[GGA-PBE] Al2CTe [R3m], (11-20) surface, 10.8 Å film: electron affinity (EA) = 3.97 eV
[LDA] ordered Mg0.25Zn0.75O (010) [Amm2], 11.9 Å thick: electron affinity (EA) = 6.05 eV
[GGA-PBEsol] ordered MoTe1.25Se0.75, 2D sheet (remark: doubtful): electron affinity (EA) = 3.92 eV
[HSE03] SnGe2SSe2 [P3m1], (11-20) surface, 4.0 Å film: electron affinity (EA) = 3.67 eV
[optB86b-vdW] Ga2AlAs3 [P3m1], (11-20) surface, 10.0 Å film: electron affinity (EA) = 4.38 eV
[GGA-PBE] orthorhombic tridymite (SiO2) [C222_1], (110) facet, 4.4 Å thick: electron affinity (EA) = 2.86 eV [measured: SiO2 (amorphous): electron affinity = 0.9 eV (298 K)]
[GGA-PBE] ordered Hf0.25Zr0.25Ti0.5O2 (100) [Imm2], 10.1 Å thick: electron affinity (EA) = 5.38 eV
[PW91] β-TaNO [P21/c], (010) surface, 10.1 Å film: electron affinity (EA) = 2.63 eV
[MS2] beta-GaSe [P63/mmc], sheet, 1 layer: electron affinity (EA) = 3.61 eV [measured: GaSe (phase not stated): electron affinity = 3.35 eV]
[revPBE+D3(BJ)] CdO, (001) slab, thickness of about 12 Å, with substitution of the outermost Cd by Mg: electron affinity (EA) = 4.23 eV
[AM05] alpha-ZnCl2 (110), 8.3 Å thick: electron affinity (EA) = 3.65 eV
[GGA-PBE] PbCdSeTe (11-20) [R3m], 8.7 Å thick: electron affinity (EA) = 3.45 eV